Simulation summary

## bare TiN(100), surface Ti atom (bonded to 5 N, and to O of the adsorbate; level with the adsorbate-free surface's top heavy atom; one of 2 alike) beside intact adsorbed CO2, coverage 0.86 per nm²
r²SCAN on r²SCAN+rVV10 geometries results
Bader charge of Ti (ground state): 1.91 e
Bader charge of Ti (with the core hole, counting its charge): 1.53 e

## TiSi2(001) (Strukturbericht C54, clean surface), surface Ti atom (bonded to 7 Si, and to Cl of the adsorbate; 0.1 Å above the adsorbate-free surface's top heavy atom) beside reacted AlMe2Cl (inserted into a surface bond), surface concentration Γ = 0.64 nm⁻²
r²SCAN on r²SCAN+rVV10 geometries results
remark: the thin slab distorts; the surface is metastable, as it has a lower form; other products may be lower
Bader charge of Ti (ground state): 1.31 e
Bader charge of Ti (with the core hole, counting its charge): 0.92 e